First-principles data

When orthorhombic In₂SSe (Pmn2₁, No. 31) is calculated with GW (G0W0@PBE), the theoretical E_g is 1.24 eV.